Calculated properties

CrPd2Pt9 [No. 123] / r²SCAN / DOS at E_F: 1.53 per eV per atom
Rh(SO4)F [No. 2] / r²SCAN / stiffness coefficient c45: -13.8 GPa / stiffness coefficient c46: 11.3 GPa / stiffness coefficient c56: -13.4 GPa
diholmium trisulfide [No. 11] / r²SCAN / heat of formation: -2.40 eV per atom
RbSbOSe [No. 9], 121Sb Mössbauer spectrum / r2SCAN+rVV10 / δ_IS (Sb, rel. to InSb): -3.04 mm/s / eQV_zz(Sb): 14.04 mm/s / V_zz(Sb): -32.0 ×10²¹ V/m² / antimony electric field gradient (EFG) asymmetry parameter: 0.32